Calculated properties

r²SCAN+D3(BJ) gives neutral interstitial Nb in Hf3NbS8 (P-3m1) (36-atom cell) (remark: doubtful: the cells may differ in a second way, such as a distortion that only some of them made, so their differences needn't come from the stated change) a D(E) averaged from about 0.4 eV below to about 0.4 eV above EF of 0.161 states/eV per atom. DFT (PBEsol) gives neutral antisite Nb on the vanadium sublattice (next to 1 V) in Nb3V4Sn2 (P-3m1) (36-atom cell) a D(E) averaged from about 0.4 eV below to about 0.4 eV above EF of 1.027 states/eV per atom, a spin polarization near EF of -1.54 %, a total magnetic moment per cell of 1.27 Bohr magnetons and a largest on-site spin moment of 0.201 Bohr magnetons. DFT (r2SCAN) predicts that Pt3Al (Pm-3m) has a D(E) averaged from about 0.4 eV below to about 0.4 eV above EF of 0.569 states/eV per atom. hybrid DFT (HSE06) gives La substituting for Sr in Sr2WAgO6 (C2/m) (1 in 6) (remark: doubtful: the cells may differ in a second way, such as a distortion that only some of them made, so their differences needn't come from the stated change) a D(E) averaged from about 0.4 eV below to about 0.4 eV above EF of 0.003 states/eV per atom. r²SCAN+rVV10 predicts that Cu-site Fe in infinite-layer SrCuO2 (P4/mmm) (1 in 8) (remark: doubtful: the cells may be in different spin or electronic states, so their differences needn't come from the stated change) has a D(E) averaged from about 0.4 eV below to about 0.4 eV above EF of 0.084 states/eV per atom. DFT (r2SCAN) gives Y substituting for Sr in SrCa7 (Fm-3m) (1 in 4) a D(E) averaged from about 0.4 eV below to about 0.4 eV above EF of 1.139 states/eV per atom. TM predicts that V6RhGa (Pm-3) has a D(E) averaged from about 0.4 eV below to about 0.4 eV above EF of 1.090 states/eV per atom. SOGGA gives MgLaCoAl2 (P4/mmm) a D(E) averaged from about 0.4 eV below to about 0.4 eV above EF of 0.400 states/eV per atom. HSEsol predicts that La substituting for Sr (7-fold site) in SrCu (Pnma) (1 in 16) has a D(E) averaged from about 0.4 eV below to about 0.4 eV above EF of 0.501 states/eV per atom. vdW-DF3-opt2 gives Ni4PdAl3 (P4/mmm) a D(E) averaged from about 0.4 eV below to about 0.4 eV above EF of 0.419 states/eV per atom. DFT (PBEsol) predicts that Zr3CoNiSi3 (Amm2) has a D(E) averaged from about 0.4 eV below to about 0.4 eV above EF of 0.712 states/eV per atom. hybrid DFT (HSE06) predicts that MnTi3C2As2 (P3m1) has a D(E) averaged from about 0.4 eV below to about 0.4 eV above EF of 0.313 states/eV per atom, a spin polarization near EF of -25.91 % and a largest on-site spin moment of 3.029 Bohr magnetons.